Simulation summary

Crystal  Symmetry  System  Theory  Remark  Result
rhombohedral TiTaC₂  No. 166  point defect B_C, 1-in-14 replacement  MACE-MPA-0 (machine-learned potential)  -  energy of substitution 0.61 eV
cubic Ga₃BAs₄  No. 215  neutral point defect As_B, vs. pure elements, 32 atoms/cell  r2SCAN  doubtful: it includes the strain energy of another functional's geometry  energy of formation 0.29 eV
orthorhombic GeSiO₄  No. 20  -  HSE06  -  calculated largest eigenvalue gap in the neighborhood of the Fermi level 6.336 eV; calculated ε(lowest unoccupied) − ε(highest occupied) 6.336 eV
(001) monoclinic CdHfO₃ surface  No. 12  film thickness 21.2 Å  HSE06@PBE  -  calculated smallest direct gap 3.979 eV